First-principles data

ScNiRhPt [Pmmm] by r2SCAN => net magnetic moment μ 0.27 μB/atom
Ti$_4$Rh$_5$Pt$_4$ [I4/m] by r2SCAN => single-crystal elastic constant C11 322 GPa, single-crystal elastic constant C12 169 GPa, single-crystal elastic constant C13 195 GPa, single-crystal elastic constant C33 325 GPa, single-crystal elastic constant C44 136 GPa, single-crystal elastic constant C66 104 GPa
LaPd3Rh4O12 [Im-3] by HSE06 => calculated bandgap 0.00 eV
Na$_3$Li$_2$NpO$_6$ [C2/m] by HSE06 => calculated bandgap 3.16 eV
ScAlCO [R$\bar{3}$m] by r2SCAN shifted to the HSE06 gap => calculated optical absorption onset relative to E$_g$ 1.75 eV, energy at which direct absorption first reaches 10 per micrometre 3.00 eV, 589 nm absorption coefficient due to k-conserving transitions 0.00 per μm, η$_{max}$ of an ideal 0.5 μm thick solar cell (direct transitions only) 2.9 %
Y$_6$Co$_2$Ir [C2/m] by r2SCAN => number of electrons in occupied 4d states per Y atom 2.1, occupied Y 4d band centre relative to E$_F$ -1.57 eV, number of electrons in occupied 3d states per Co atom 7.9, occupied Co 3d band centre relative to E$_F$ -1.77 eV, number of electrons in occupied 5d states per Ir atom 8.1, occupied Ir 5d band centre relative to E$_F$ -2.43 eV
gamma-ZrNiH$_3$ by r2SCAN => single-crystal elastic constant C11 261 GPa, single-crystal elastic constant C12 115 GPa, single-crystal elastic constant C13 151 GPa, single-crystal elastic constant C22 284 GPa, single-crystal elastic constant C23 73.6 GPa, single-crystal elastic constant C33 239 GPa
KNaPuSe3 [P21/m] by r2SCAN+rVV10 => number of electrons in occupied 3p states per K atom 6.0, mean energy of the filled potassium 3p states measured from the valence band edge -13.28 eV, number of electrons in occupied 6d states per Pu atom 2.4, number of electrons in occupied 5f states per Pu atom 5.1, mean energy of the filled plutonium 5f states measured from the valence band edge -1.40 eV, number of electrons in occupied 4p states per Se atom 4.7